Calculated properties

HSE06 hybrid DFT gives threefold vacancy beside Ti in HfO2 at Δμ(O) = −1 eV a depth of the first electron of 2.48 eV, an optical depth of the first electron of 3.53 eV, a correlation energy U of 0.724 eV and a binding energy of 0.527 eV.